Computed values

compound; space group; theory; result
Zr₄N₄At₃I; Fmm2; HSE06+D3; average distance from I to its 2 nearest neighbors 2.964 Å
PtI₃; C2/c; r²SCAN; average distance from I to its 2 nearest neighbors 2.765 Å
K₂C₄N₄IBr; C2/m; r²SCAN; "average distance from I to its 2 nearest neighbors 2.267 Å; average distance from Br to its 2 nearest neighbors 2.110 Å"
Cs₂Pb₂IBr₅; Cm; r²SCAN; "average distance from I to its 2 nearest neighbors 3.227 Å; average distance from Br to its 2 nearest neighbors 3.058 Å"